Simulation summary

With G₀W₀@r²SCAN, we obtain for Na2TiN2 (C2/c) a calculated least direct gap by G0W0 with spin-orbit coupling of 3.56 eV and a calculated excess of the least direct gap over the band gap by G0W0 with spin-orbit coupling of 0.24 eV.
With r²SCAN+rVV10, we obtain for Ba5As3(0001) (P6_3/mcm) a surface energy of 0.56 J/m2.
Calculations on Cs2GeSb2 (Ibam) with hybrid DFT (HSE06) yield a calculated least direct gap of 1.31 eV and a calculated band gap with spin-orbit coupling of 1.07 eV.
Calculations on NaGeSiN3 (Cc) with G₀W₀@r²SCAN yield a calculated band gap by G0W0 of 3.88 eV.
Calculations on anti-Ruddlesden-Popper Ca4Sb2O (I4/mmm) with r²SCAN+rVV10 yield a bulk modulus of 55 GPa.
With DFT (r2SCAN), we obtain for Lu6Os6Ga17 (Fm-3m) a volume of 17.4 Å³/atom.
With band alignment (HSE06, as a correction to r²SCAN+rVV10), we obtain for W2Mo7Se4S62(001) (C2) (against: water) a margin for making hydrogen at pH 7 by HSE06 of 0.50 eV, a margin for making oxygen at pH 7 by HSE06 of 0.64 eV and a limiting margin for splitting neutral water by HSE06 at the most stable face of 0.50 eV.
Calculations on Tl2Sr2TiNb2O10 (Fmm2) with DFT (r2SCAN) yield a calculated band gap of 2.14 eV.
Calculations on Sc3ZrSi3Bi (Cmcm) with r²SCAN+rVV10 yield a density of 5.42 g/cm³, an energy above competing phases of 98 meV/atom, a cohesive energy of 5.27 eV/atom and a states at Fermi level of 0.53 per eV per atom.
Calculations on the point defect Pd_Ag in Ag3InSb2S6 (R3) with the study of a defect (r²SCAN+rVV10, along one configuration coordinate) yield a room-temperature width of the acceptor's emission band of 0.22 eV.
With DFT (r2SCAN), we obtain for Cd5Sn3Ge2N10 (Pna2_1) a bulk modulus of 142 GPa.
With RPBE, we obtain for the (111) surface plane of cobalt diselenide (CoSe2) (Pbcn) (slab: large) an adsorption energy of H by RPBE of -0.04 eV.
With DFT (r2SCAN), we obtain for Zr3In2N2 (P-3m1) a net moment of 0.00 μB/atom.
With the study of a defect (r²SCAN+rVV10, against HSE06's band edges), we obtain for interstitial H in InAl2Sb3 (Cmc21) a defect's formation energy in mid-gap, under the growth that favours it of 1.61 eV.
With DFT (r2SCAN), we obtain for MnPt2Zn2Al2 (R-3m) a density of 9.79 g/cm³, an energy above competing phases of 7 meV/atom, a cohesive energy of 4.24 eV/atom and a states at Fermi level of 0.31 per eV per atom.
With DFT (r2SCAN), we obtain for Ir3Sb3Te8(010) (Cmcm) a surface energy of 0.05 J/m2.